rev-vdW-DF2//r2SCAN+rVV10 predicts that the reaction Ti(OiPr)4 → Ti(OiPr)3* + OiPr* (dissociative adsorption) on bare α-Al2O3(0001) (1.37 nm² cell) (remark: not checked against measurements) has a reactant E$_{ad}$ (negative for exothermic adsorption) of -5.08 eV, an energy of reaction from isolated reactants to product of -5.31 eV and an energy of reaction from the separated reactants to the product, minimized over the sites tried of -5.42 eV.
r2SCAN+rVV10 gives the reaction Ga(CH3)3(g) → Ga(CH3)2* + CH3* (dissociative adsorption; Ga(CH3)2 goes to the P atom and CH3 to the In atom) at two bonded surface atoms (bare In and bare P) on clean InP(111)A-2×2 (1.80 nm² cell) (remark: not checked against measurements) a pre-reaction adsorption energy, negative when bound of -0.83 eV and an energy of the product relative to the separated reactants of -1.35 eV.
ωB97M-V//r2SCAN+rVV10 predicts that the reaction O-Ta(NMe2)4* + NH3 → O-Ta(NH2)(NMe2)3* + HNMe2 (co-reactant's ligand exchange; following O-H* + Ta(NMe2)5 → O-Ta(NMe2)4* + HNMe2; the grafted Ta is bonded to one O of the surface) on α-cristobalite SiO$_{2}$(101) surface with a single-silanol density of 4.9 nm⁻² (1.63 nm² supercell) (remark: not checked against measurements) has a pre-reaction adsorption energy, negative when bound of -0.60 eV, a reaction energy after desorption of the gaseous product, relative to the separated reactants of 0.24 eV, an energy of reaction from isolated reactants to isolated products, at the best site identified of -0.09 eV, an E$_{rxn}$ with the gaseous product still adsorbed, relative to the separated reactants of -0.71 eV and a desorption energy E$_{des}$ (gaseous product) of 0.95 eV.
RPBE//r2SCAN+rVV10 predicts that the etch step ClF3(g) → ClF2 (near the surface, with no covalent bond to it) + F (on 1 Se), where the ClF2 is held as an anion (ClF3 breaking its Cl-F bond) on monolayer MoSe2 (cell area 1.51 nm²) (remark: not checked against measurements) has an initial-state adsorption energy E$_{ad}$ (negative for binding) of -0.01 eV and an E(product) − E(separated reactants) of -0.38 eV.
rev-vdW-DF2//r2SCAN+rVV10 gives the reaction AlCl3(g) + H* → AlCl2* + HCl(g) (exchange with a surface group; the molecule's Cl atom bonds to the surface group's H atom, and the rest of the molecule stays on the surface) at a surface N adatom on H-covered 2×2 GaN(0001) with adsorbed N adatoms (1.05 nm² supercell) (remark: not checked against measurements) a pre-reaction adsorption energy, negative when bound of -3.01 eV and a reaction energy after desorption of the gaseous product, relative to the separated reactants of 0.33 eV.
HSE06-D3(BJ)//r2SCAN+rVV10 with a ωB97M-V cluster correction gives the etch step (*Ge)(*GeH)Ge(OH)2 + H2O(g) → (*Ge)Ge(OH)3 + *GeH2 (H2O breaking the Ge-Ge chain bond; once the site has reacted with 1 H2O) on (110) surface of germanium with every outermost atom terminated by a single hydrogen atom (cell area 1.36 nm²) (remark: not checked against measurements) an initial-state adsorption energy E$_{ad}$ (negative for binding) of -0.44 eV and an E(product) − E(separated reactants) of 0.41 eV.
RPBE//r2SCAN+rVV10 gives the reaction SiH2Cl2(g) + H* → SiH2Cl* + HCl(g) (exchange with a surface group; the two bonds swap partners) at a surface Si atom on H-terminated 2×1 surface of 3C-SiC(001) (1.52 nm² supercell) (remark: not checked against measurements) a pre-reaction adsorption energy, negative when bound of 0.21 eV, a reaction energy after desorption of the gaseous product, relative to the separated reactants of 1.12 eV, an E$_{rxn}$ with the gaseous product still adsorbed, relative to the separated reactants of 1.26 eV and a desorption energy E$_{des}$ (gaseous product) of -0.14 eV.
rev-vdW-DF2//r2SCAN+rVV10 predicts that the ligand transfer F* + Hhfac → hfac* + HF, which hands hfac to a top Sn atom (originally bonded to 6 F) on (001) surface of SnF$_{4}$ (1.65 nm² supercell) (remark: not checked against measurements) has a binding energy of the reactant on the surface before reaction (negative if bound) of -0.64 eV, a ΔE$_{r}$ from isolated reactants to desorbed products of 0.14 eV, an energy change from the separated reactants to the products as adsorbed, desorption not included of 0.10 eV and a desorption energy of the product molecule of 0.04 eV.
r2SCAN+rVV10 gives the ligand transfer F* + GaCl3 → Cl* + GaFCl2, which hands Cl to a top In atom (originally bonded to 3 O and 3 F) on fluorine-terminated bixbyite-type In$_{2}$O$_{3}$(111) with a F surface density of 3.4 nm⁻² (1.78 nm² supercell) (remark: not checked against measurements; the reagent may bind far more strongly at the surface's O) a binding energy of the reactant on the surface before reaction (negative if bound) of -2.20 eV.
r2SCAN+rVV10 gives the reaction NH3 → NH2* + H* (dissociative adsorption) on h-BN (monolayer) (cell area 1.35 nm²) (remark: not checked against measurements) a reactant E$_{ad}$ (negative for exothermic adsorption) of -0.13 eV and an energy of reaction from isolated reactants to product of 1.57 eV.
r2SCAN+rVV10 predicts that the etch step (*Ge)2(*SiH)Ge• + CCl4(g) → (*Ge)2(*SiH)GeCl + CCl3(g) (the dangling bond taking Cl from CCl4) on Si0.5Ge0.5(100)-(2×1), with one H on each dimer atom (1.22 nm² cell) (remark: not checked against measurements; one random arrangement of the alloy) has an initial-state adsorption energy E$_{ad}$ (negative for binding) of -0.32 eV, a relative energy of the separated products (separated reactants = 0) of -0.99 eV, an energy of reaction from infinitely separated reactants to surface-bound products prior to desorption of -1.22 eV and a desorption energy E$_{des}$ of the volatile product of 0.23 eV.
r2SCAN+rVV10 predicts that the reaction Zn(C2H5)2(g) + H* → ZnC2H5* + C2H6(g) (exchange with a surface group; the molecule's C atom bonds to the surface group's H atom, and the rest of the molecule stays on the surface) at a surface In atom on H-passivated InN(0001) (H adatoms at 0.75 per surface atom, 1.30 nm² cell) (remark: not checked against measurements) has a pre-reaction adsorption energy, negative when bound of -1.18 eV and a reaction energy after desorption of the gaseous product, relative to the separated reactants of -1.52 eV.
rev-vdW-DF2//r2SCAN+rVV10 predicts that the etch step (*N)2(*NH)SiCl + HF(g) → (*N)2SiClF + *NH2 (HF breaking the Si-N back bond (to *NH)) on β-Si$_{3}$N$_{4}$(0001) at surface densities of 6.0 Cl nm⁻² and 6.0 NH nm⁻² (cell area 1.50 nm²) (remark: not checked against measurements) has an initial-state adsorption energy E$_{ad}$ (negative for binding) of -0.14 eV.
HSE06-D3(BJ)//r2SCAN+rVV10 predicts that the etch step *Ti + *OH + HF(g) → *Ti-F + H2O(g) (HF turning OH into H2O) on hydroxylated TiO$_{2}$(001) (anatase), 4.7 terminal OH nm⁻² (1.28 nm² supercell) (remark: not checked against measurements) has a binding energy of the reactant on the surface before reaction (negative if bound) of -0.71 eV, an energy of reaction at the most favorable site found, from isolated reactants to desorbed products of -0.42 eV and an energy change from the separated reactants to the products as adsorbed, desorption not included of -0.21 eV.
rev-vdW-DF2//r2SCAN+rVV10 predicts that the ligand transfer F* + AlCl(CH3)2 → Cl* + AlF(CH3)2, which hands Cl to a top Hf atom (originally bonded to 6 F; already with 1 Cl in place of as many F) on HfF4(100) (1.52 nm² cell) (remark: not checked against measurements) has a binding energy of the reactant on the surface before reaction (negative if bound) of -1.50 eV, a ΔE$_{r}$ from isolated reactants to desorbed products of 0.37 eV, an energy change from the separated reactants to the products as adsorbed, desorption not included of -1.03 eV and a desorption energy of the product molecule of 1.40 eV.
HSE06-D3(BJ)//r2SCAN+rVV10 gives the reaction GaCl3(g) → GaCl2* + Cl* (dissociative adsorption) at the two atoms of one dimer (bare Si and bare Si) on 2×1-reconstructed Si(001), otherwise H-terminated (2.36 nm² supercell) (remark: not checked against measurements) a pre-reaction adsorption energy, negative when bound of -1.83 eV.
rev-vdW-DF2//r2SCAN+rVV10 predicts that the ligand transfer F* + TiCl4 → Cl* + TiFCl3, which hands Cl to a top Zr atom (originally bonded to 6 F; already with 1 Cl in place of as many F) on β-ZrF$_{4}$(100) slab (1.54 nm² supercell) (remark: not checked against measurements) has a binding energy of the reactant on the surface before reaction (negative if bound) of -0.47 eV, a ΔE$_{r}$ from isolated reactants to desorbed products of 0.28 eV, an energy change from the separated reactants to the products as adsorbed, desorption not included of -0.10 eV and a desorption energy of the product molecule of 0.39 eV.
r2SCAN+rVV10 gives the reaction Ga(CH3)3(g) → Ga(CH3)2* + CH3* (dissociative adsorption; Ga(CH3)2 goes to the Sb atom and CH3 to the Ga atom) at two bonded surface atoms (bare Ga and bare Sb) on clean GaAs(110) surface (1.35 nm² supercell) (remark: not checked against measurements) a pre-reaction adsorption energy, negative when bound of -0.87 eV and an energy of the product relative to the separated reactants of -1.20 eV.
ωB97M-V//r2SCAN+rVV10 predicts that the ligand transfer F* + CF3COOH → CF3COO* + HF, which hands CF3COO to a top Li atom (originally bonded to 5 F) on LiF(100) (1.18 nm² cell) (remark: not checked against measurements) has a binding energy of the reactant on the surface before reaction (negative if bound) of -0.64 eV.
rev-vdW-DF2//r2SCAN+rVV10 predicts that the reaction O-H* + In(acac)3 → O-In(acac)2* + Hacac (first ligand exchange) on rutile SnO$_{2}$(110), hydroxylated with 4.7 terminal OH/nm² and 4.7 bridging OH/nm² (1.29 nm² supercell) (remark: not checked against measurements; sensitive to the slab's thickness) has a pre-reaction adsorption energy, negative when bound of -1.15 eV, a reaction energy after desorption of the gaseous product, relative to the separated reactants of -0.44 eV, an energy of reaction from isolated reactants to isolated products, at the best site identified of -0.61 eV, an E$_{rxn}$ with the gaseous product still adsorbed, relative to the separated reactants of -1.10 eV and a desorption energy E$_{des}$ (gaseous product) of 0.65 eV.
HSE06-D3(BJ)//r2SCAN+rVV10 gives the reaction O-H* + ZrCp(NMe2)3 → O-Zr(C5H5)(NMe2)2* + HNMe2 (first ligand exchange) on hydroxylated β-Ga$_{2}$O$_{3}$ substrate, (010) face, OH site density 5.8 nm^-2 (terminal) and 5.8 nm^-2 (bridging) (1.37 nm² supercell) (remark: not checked against measurements) a pre-reaction adsorption energy, negative when bound of -1.28 eV, a reaction energy after desorption of the gaseous product, relative to the separated reactants of -1.56 eV, an energy of reaction from isolated reactants to isolated products, at the best site identified of -1.98 eV, an E$_{rxn}$ with the gaseous product still adsorbed, relative to the separated reactants of -1.66 eV and a desorption energy E$_{des}$ (gaseous product) of 0.10 eV.
RPBE//r2SCAN+rVV10 predicts that the reaction O-Sn(OMe)3* + H2O → O-Sn(OH)(OMe)2* + MeOH (co-reactant's ligand exchange; following O-H* + Sn(OMe)4 → O-Sn(OMe)3* + MeOH; the grafted Sn is bonded to one O and one OH of the surface) on hydroxylated wurtzite ZnO(0001), with 5.6 bridging OH per nm² (1.08 nm² cell) (remark: not checked against measurements; the polar slab has an unscreened field) has a pre-reaction adsorption energy, negative when bound of -0.50 eV, a reaction energy after desorption of the gaseous product, relative to the separated reactants of -0.15 eV, an E$_{rxn}$ with the gaseous product still adsorbed, relative to the separated reactants of -0.14 eV and a desorption energy E$_{des}$ (gaseous product) of -0.01 eV.
RPBE//r2SCAN+rVV10 predicts that the ligand transfer F* + BCl3 → Cl* + BFCl2, which hands Cl to a top Al atom (originally bonded to 6 F) on sixfold-coordinated site on the α-AlF$_{3}$ (01$\bar{1}$2) surface (1.92 nm² supercell) (remark: not checked against measurements) has a binding energy of the reactant on the surface before reaction (negative if bound) of 0.17 eV, a ΔE$_{r}$ from isolated reactants to desorbed products of -0.12 eV, an energy change from the separated reactants to the products as adsorbed, desorption not included of 0.22 eV and a desorption energy of the product molecule of -0.35 eV.
ωB97M-V//r2SCAN+rVV10 predicts that the reaction H2S → SH* + H* (dissociative adsorption) on GaAs(110) surface, no adsorbates or surface termination groups (1.35 nm² supercell) (remark: not checked against measurements) has a pre-reaction adsorption energy, negative when bound of -0.76 eV and an energy of the product relative to the separated reactants of -0.94 eV.